r²SCAN+rVV10 predicts that a 5-atom Co cluster on bare α-MoO3(010) (lowest heaped or upright form) (remark: may include a change of the surface itself; an atom lies within the surface) has a d_min(Co-Co) in the cluster of 2.35 angstrom, a shortest adsorbate–O(surface) distance of 1.82 angstrom, a net Bader charge of the cluster of 4.29 e, a Hirshfeld net spin population N↑ − N↓ of the cluster of 8.5 μ_B and a cluster–substrate binding energy excluding the relaxation of the detached cluster (positive = bound) of 12.03 eV. CCSD(T)//ωB97X-D3(BJ) predicts that the gas-phase dissociative electron attachment e⁻ + NbCl4(SMe) → NbCl3(SMe) + Cl⁻ (remark: not checked against measurements; some of this molecule's thresholds have a large triples correction) has a thermochemical threshold Eth(0 K) of -0.57 eV. transition-state theory on r²SCAN+rVV10 predicts that a single In adatom on Al(100) (remark: this method missed its lab check on barriers; the prefactor is assumed, and may be tenfold off) has a rate constant kex(25 °C) per path for exchange with a surface atom of 960 s⁻¹, a rate constant kex(100 °C) per path for exchange with a surface atom of 70000 s⁻¹, a rate constant kex(250 °C) per path for exchange with a surface atom of 9.4e+06 s⁻¹ and a rate constant kex(400 °C) per path for exchange with a surface atom of 1.4e+08 s⁻¹. RPBE//rev-vdW-DF2 predicts that SiH3 adsorbed on Si-terminated MnP-type RhSi(011) (axes b < a < c) precovered with 8.8 Cl per nm² (1.58 nm² cell) (remark: the same calculation in rev-vdW-DF2 missed its lab check on clean surfaces) has a formation energy with SiH4(g) and H2(g) as reference states of 0.11 eV. rev-vdW-DF2 predicts that the reaction CH2N* → CH2* + N* on Al-terminated D023-ZrAl3(110) has a breaking C-N bond distance at the TS of 2.20 angstrom, a transition-state imaginary-mode wavenumber with immobile slab atoms, sign dropped of 315 cm⁻¹, a net QTAIM charge on the adsorbate in the transition state of -2.64 e and a ΔE_ZPE‡ for the forward reaction of -0.09 eV. r²SCAN+rVV10 gives the reaction Si-O + H2 → Si-H + H-O of one molecule with one Si-O bond in amorphous SiOₓ with x = 1.5 (modelled as Si44O66) (at one 1.65 Å bond picked for a low product, with the attacked Si bonded to 2 O and 2 Si, and the leaving O to 2 Si at an angle of 153° to the bond, at the transition state) (remark: the glass is a bond-switching model) a q_Bader(attacked Si) of 1.78 e, a Bader charge q(O) of the leaving atom of -1.51 e, a net atomic charge of the molecule's attacking H from Bader analysis of -0.57 e and a Bader charge on the transferred H atom of 0.51 e. PBEsol on rescaled r²SCAN geometries predicts that the bound C–vacancy pair, with the vacancy on the Ta site, in hexagonal tantalum disilicide (TaSi2) in No. 180 (C next to 4 Si, including the vacancy's formation, C taken from diamond, removed Ta referred to the pure element) (remark: not checked against measurements) has a heat of solution without zero-point correction of 5.72 eV. r²SCAN+rVV10 predicts that a vdW heterobilayer (top layer CdCl2, bottom layer SnSe2, 0° twist, AbC AbC stacking) (sites lettered from the bottom, anions in capitals, strained to a common lattice) (remark: not checked against measurements) has an Ev relative to the top-surface vacuum level (maximum at k = 0.25 × ΓM from Γ) of -6.267 eV, a wavefunction weight on layer 1 from the bottom at the valence band edge Ev of 100 %, a wavefunction weight on layer 2 from the bottom at the valence band edge Ev of 0.00 %, an E_CBM at M w.r.t. the vacuum above the top surface of -5.153 eV, a share of the CBM partial charge density in layer 1 from the bottom of 99 % and a share of the CBM partial charge density in layer 2 from the bottom of 1 %. r2SCAN predicts that a single Cl atom inserted into amorphous Ru80P20 (mean over cells, without zero-point energy) (remark: not checked against measurements; for H in metallic glasses such barriers are mostly above the measured ones; a learned potential made the glass) has an Ea for permeation from Cl2(g) per atom of 4.06 eV. r²SCAN with a full core hole predicts that an O atom (neighbours In at 2.06 Å (which has 5 O), In at 2.10 Å (6 O), In at 2.15 Å (6 O), In at 2.23 Å (5 O)) in In-Ga-Zn oxide (amorphous, 4:1:1 metal atomic ratio) (defect-free, quenched sample 6, 1 eV broadening, energy scale calibrated to ZnO's measured peak) (remark: not checked against measurements; a learned potential made the glass) has a peak absorption cross section at the oxygen K edge (1st peak out of 3) of 1.06 Mb, an O K-edge XAS peak cross-section (peak 2 of 3) of 0.92 Mb and a maximum cross-section of the 3rd of 3 peaks in the O K-edge absorption spectrum of 0.32 Mb. r²SCAN+rVV10//rev-vdW-DF2 gives the reaction Rh(EtCp)* → Rh(cyclo[C(CHCH3)CHCHCHCH])* + H* on Rh(100) (remark: the same calculation in rev-vdW-DF2 missed its lab check) an activation energy (Ea) relative to the adsorbed reactant state of 0.86 eV. ωB97X-D3(BJ) predicts that gaseous Cu(nacnac)(SMe2)⁺ (doublet, cation of: (dimethyl sulfide)(N,N'-dimethyl-2,4-pentanediiminato)copper) has a shortest centre–ligand Cu–N bond distance of 1.995 angstrom, a largest Cu–N separation between centre and ligand of 2.000 angstrom, a distance between the copper and sulfur atoms of 2.201 angstrom, a θ_N-Cu-N of 97 degrees, a minimum bond angle θ(N–Cu–S) of 130 degrees and a θ_max(N–Cu–S) of 132 degrees. r²SCAN+rVV10 predicts that trisilylamine adsorbed on Ge(100)-(2×1), with one Cl on each dimer atom (coverage 0.78 per nm², intact) (remark: at best metastable, as a reacted form is lower in r2SCAN+rVV10) has an adsorbate net charge from Bader analysis of 0.01 e and a vacuum level shift ΔE_vac due to adsorption of -0.03 eV. HSE06 predicts that a pair made of a carbon atom occupying an oxygen lattice site and an iron atom occupying a gallium lattice site in monoclinic gallium(III) oxide (charge +3, spin 2, on the Ga site with 6 O at a mean 2.00 Å and the O site with 3 Ga at a mean 1.87 Å, about Cs symmetry) has a net spin magnetization summed over all C sites of 0.00 electrons, a net spin magnetization summed over all Fe sites of 3.67 electrons, a net spin magnetization summed over all Ga sites of 0.03 electrons and a net spin magnetization summed over all O sites of 0.29 electrons. optB88-vdW//rev-vdW-DF2 gives the reaction Cu(cod)* → Cu* + cod* on Al/Cu-terminated η2-CuAl(001) (axes b < c < a) (cod: 1,5-cyclooctadiene) (remark: this method puts whole depositions too far uphill) a ΔrE for separately adsorbed species of -0.08 eV. r²SCAN+rVV10 with HSE06 band edges gives Cr on Sb's site in BiSbTe3 in P2/m (an ordered alloy, in the growth that favours it most, with chemical potentials relative to the elements of -0.96 eV for Cr and -0.14 eV for Sb) (remark: an unsure finite-size correction; not checked against measurements) a formation energy in the 0 charge state with the Fermi level at the valence band maximum of 0.42 eV, a formation energy in the -1 charge state with the Fermi level at the valence band maximum of 1.00 eV and a defect formation energy with EF halfway between the VBM and CBM of 0.42 eV. r²SCAN on r²SCAN+rVV10 geometries gives a surface O atom (bonded to H and Mg, and to Si of the adsorbate; donating an H bond to O; 0.7 Å above the adsorbate-free surface's top heavy atom) beside intact adsorbed SiH2Cl2 on hydroxylated MgO(111), with 13.1 bridging OH per nm² (coverage 1.09 per nm²) (remark: at best metastable, as a reacted form is lower; a bond of the surface opens) an initial-state Bader charge of O (no core hole) of -1.55 e and an atoms-in-molecules (AIM) charge on O with the core vacancy present and its charge counted of -0.94 e. r2SCAN gives a pair made of a boron atom occupying an aluminum lattice site and a nitrogen self-interstitial in 2H-aluminum nitride (charge -1, Cs symmetry, atom: the defect's B, with 4 N as neighbours) a highest single-atom vibrational wavenumber with all other atoms frozen of 916 cm⁻¹, a second-highest vibrational wavenumber from the single-atom partial Hessian (all other atoms frozen) of 640 cm⁻¹ and a lowest vibrational wavenumber from the single-atom partial Hessian (all other atoms frozen) of 547 cm⁻¹. HSE06 on r²SCAN geometries predicts that an O atom (bonded to 3 In and 1 Zn; 3.06 Å from the defect) at interstitial H (charge -1; as H on metal; nearest metals Zn at 1.7 Å, In at 1.8 Å, In at 2.8 Å, In at 2.8 Å and Ga at 3.4 Å) in In-Ga-Zn oxide (amorphous, 3:1:2 metal atomic ratio) (remark: such values missed their lab check; a learned potential made the glass; usually not the lowest form at this charge; the sign means little, as η is near 1) has a ¹⁷O quadrupolar coupling constant C_Q of 1.85 MHz. rev-vdW-DF2 gives the band of the O-H stretch of weakly hydrogen-bonded OH bonded to Si (the higher in wavenumber of 2 such; one mode per cell) at the reacting site after the step O-SiMe3* + MoO2Cl2 → O-MoO2Cl* + SiMe3Cl (earlier: SiMe3(NMe2) binds at O-H and loses NMe2 as HNMe2) on OH-terminated α-cristobalite SiO2(101) with 4.9 single Si-OH groups per nm² (1.6 nm² cell) (remark: not checked against measurements; the product may have lower forms) an absolute IR intensity A per cell (E-field perpendicular to the surface) of 1.0 km/mol. r2SCAN gives a Ga atom (bonded to 4 O; 3.98 Å from the defect) at an O vacancy (charge 0; the missing O was bonded to 3 Ga; nearest metals Ga at 1.6 Å, Ga at 2.5 Å, Zn at 2.6 Å, Ga at 2.6 Å and Ga at 3.3 Å) in In-Ga-Zn oxide (amorphous, 1:3:2 metal atomic ratio) (remark: such values missed their lab check; a learned potential made the glass) a ⁷¹Ga NMR quadrupolar coupling parameter C_Q of 19.4 MHz and a η (EFG) of 0.87. RPBE at r²SCAN's lattice predicts that a pair made of a silicon atom occupying a gallium lattice site and a gallium-site vacancy in 3C-gallium(III) phosphide (charge 0, Cs symmetry, local vibrational mode: the highest of 4, mainly a stretch of P-Si) (remark: the ground state's spin is unsure) has a vibrational wavenumber in the harmonic approximation using a cell with 64 sites and a single k point of 469 cm⁻¹. rev-vdW-DF2 gives the band of the antisymmetric Ga-C stretch of CH3 bonded to Ga (one mode per cell) at the reacting site after the step Ga(CH3)3(g) → Ga(CH3)2* + CH3* (at two bonded surface atoms (bare Si and bare Si)) on H/Si(110) (H-capped everywhere but the reacting site) (1.3 nm² cell) (remark: not checked against measurements; the product may have lower forms) an absolute IR intensity A per cell (E-field perpendicular to the surface) of 0.1 km/mol. HSE06 (relaxed in HSE06) gives self-trapped holes (a peroxide at charge +2) in amorphous InGaZnO4 (cooled at 270 K/ps) (remark: a learned potential made the glass; not checked against measurements, and a related check on crystals missed) a standard deviation of the (+2/0) charge transition level across sites at the top of the valence band of 0.19 eV, a standard deviation of the (+2/+1) charge transition level across sites at the top of the valence band of 0.24 eV, a site-to-site spread (1σ) in the +2/0 transition level above Ev for sites at the top of the valence band of 0.21 eV, a site-to-site spread (1σ) in the +2/+1 transition level above Ev for sites at the top of the valence band of 0.29 eV and a site-to-site spread (1σ) in the +1/0 transition level above Ev for sites at the top of the valence band of 0.22 eV. r²SCAN on HSE06 geometries gives an interstitial gold atom in hexagonal gallium(III) nitride (charge +2, spin 1/2, about Cs symmetry, nucleus: N with 4 Ga at 1.92 to 1.95 Å, 2.91 Å from the atom with the most spin, mean of 2 alike) (remark: in a test radical the isotropic part was over 25% off the all-electron value) an a_iso(¹⁴N) of 4.45 MHz and a ¹⁴N dipolar HFCC A_dip (A∥ = A_iso + 2A_dip) of 2.02 MHz. LC-ωPBE-D3(BJ)/SMD//B3LYP-D4 predicts that the aqueous cleavage of the Si-Si bond of SiH2(NH2)-SiH3 (a cluster model of silicon-rich nitride) by water (3 further explicit waters, in pure water, associative path) (remark: this method missed its lab check) has a reactant-complex free energy at 25 °C, referenced to the free reactants of 13.9 kJ mol⁻¹, a free energy of activation from the separated reactants to the first transition state at 25 °C (Si–O bond formation with 4 hydrogen transfers) of 65.6 kJ mol⁻¹, a ΔG(INT1, adduct) at 25 °C relative to separated reactants of -10.9 kJ mol⁻¹, a relative Gibbs energy of TS2 (Si-Si cleavage, 25 °C, separated reactants = 0) of 74.1 kJ mol⁻¹, a Gibbs energy of the 2nd intermediate with respect to the infinitely separated reactants at 25 °C (bond ruptured, new group attached to the centre) of 62.2 kJ mol⁻¹ and a product-complex free energy at 25 °C, referenced to the free reactants of -99.2 kJ mol⁻¹. HSE06-D3//r²SCAN+rVV10 gives SiMe3(NMe2) adsorbed on bare tetragonal SrTiO3(001), TiO2-ended (coverage 0.83 per nm², reacted: split into SiC4H12N (on O and Ti) and CH3 (on Ti), 1 Si-C bond opened) (remark: not checked against measurements; the real surface's reconstruction is left out; other products may be lower) an adsorption energy of the reacted state relative to the gas-phase molecule (negative if exothermic) of -1.97 eV. rev-vdW-DF2 predicts that an ordered monolayer of the phosphonic acid C4H11O3P (R-PO(OH)2 → RPO3* + H2, R = butyl) on bare (110)-oriented NiAl surface (remark: this kind of calculation missed its lab check; at one density or more, the molecules pull a cation off the surface, and may etch it) has a most favorable packing density by energy per molecule (3.46 or 4.33) of 3.46 molecules/nm². HSE06 on r²SCAN+rVV10 geometries predicts that polar Pca2₁ Hf0.5Zr0.5O2 containing Y on 12.5% of cation sites together with compensating O-site vacancies on 3.12% of O sites (clamped to the polar phase's (111) plane at 0% biaxial strain, in its own lowest orientation, one quasi-random Hf14Zr14Y4O62 cell) (remark: not checked against measurements) has a HOMO offset relative to the polar Pca2_1 film, with levels aligned at the anions of 0.00 eV and a conduction-band-minimum shift from the polar Pca21 film's value, anion-aligned of 0.00 eV. r²SCAN+rVV10 gives the etch step F(g) → F (on the site's own Si), with the surface's Si-Si parted (the first reaction of F• near the Si-Ge dimer bond of (*GeF)(*Si)2SiF) on Si0.5Ge0.5(100)-(2×1), with one F on each dimer atom (at a site where one Si atom starts bonded to F at 1.59, Si at 2.35, Si at 2.36, Ge at 2.47 Å, 1.22 nm² cell) (remark: this method missed its lab check on barriers; a barrierless path may exist; a lower path may exist; another bond may react more easily; its electronic state is in doubt; one random arrangement of the alloy; semilocal DFT tends to lower or remove radicals' barriers; the etchant has already bound at the start; the saddle may be that of another motion) an Ea from an intermediate of 0.51 eV and a transition-state energy relative to the separated reactants of -2.79 eV. HSE06 gives an N vacancy plus H close to the interface between Al2O3 and the (0001) face of GaN (1.5 Å into the GaN from interface 1, the Ga face, (0001), of GaN against Al2O3) (remark: one site in one model; the defect moves or rebonds away from this site; includes a wider rearrangement of the stack; not checked against measurements) a binding energy Eb referenced to an isolated H atom, positive for a bound state, with the defect charge unchanged at +1 of 0.28 eV. r²SCAN-D4/SMD//B3LYP-D4 predicts that OH⁻ etching of the B–N bond of B(NH2)2–NHB(NH2)2 in water, a cluster representation of boron nitride (3 further explicit waters, etchant at 1 mol/L, associative path) (remark: this method missed its lab check) has a reactant-complex free energy at 25 °C, referenced to the free reactants of 26.4 kJ mol⁻¹, a ΔG‡(TS1) vs. separated reactants (B–O formation, 25 °C) of 92.4 kJ mol⁻¹, a ΔG(INT1, adduct) at 25 °C relative to separated reactants of 51.7 kJ mol⁻¹, a Gibbs free energy change from the isolated reactants to the second transition state (hydrogen transfer) at 25 °C of 63.5 kJ mol⁻¹, a ΔG of the second intermediate vs. separated reactants (adduct, 25 °C) of 62.6 kJ mol⁻¹ and a free energy of the third transition state (B-N bond breaking) with respect to the isolated reactants at 25 °C of 66.8 kJ mol⁻¹.